Simulation summary

monoclinic W3CrV8 (C2/m) by DFT-PBEsol -> mean distance from Cr to its 14 nearest neighbours 2.780 Å, mean distance from W to its 14 nearest neighbours 2.788 Å
orthorhombic SnCr2Nb6 (Imm2) by DFT-r2SCAN -> mean distance from Cr to its 14 nearest neighbours 2.957 Å